Calculated properties

GGA-PBE predicts that antiperovskite Lu3InN has a net moment of 0.0 μB per atom.